Calculated properties

Compound; Space group; Theory; Result
Rb4HgAs2; R-3m; r2SCAN+rVV10; ΔHf -0.53 eV/atom
monoclinic K2PuO2Cl4; C2/m; r2SCAN+rVV10; net magnetic moment μ 0.22 μ_B/atom
Cs3Bi(PO4)2; P-3m1; r²SCAN; calculated direct band gap with SOC 3.51 eV
Ti5Zn2In; I4/mmm; r²SCAN; "minimum Ti–Zn interatomic distance 2.77 Å; minimum Ti–In interatomic distance 2.87 Å"
trigonal CsSrPuCl6; P-31c; r2SCAN+rVV10; Pu atomic magnetic moment μ(Pu) 4.71 Bohr magnetons
Na2CuO2; Immm; r2SCAN+U; average spin moment ms per Cu site including the moments it induces 1 Bohr magnetons
triclinic Bi2MgCrO6; P-1; r2SCAN+U; "mean Bader basin volume V_Bader of Bi 16.9 Å^3; mean Bader basin volume V_Bader of Mg 4.5 Å^3; mean Bader basin volume V_Bader of Cr 6.7 Å^3; mean Bader basin volume V_Bader of O 12.1 Å^3"
orthorhombic CaPtGa4; Cmcm; r²SCAN; "real part of the dielectric function at 633 nm -9.9; imaginary part of the dielectric function at 633 nm 22"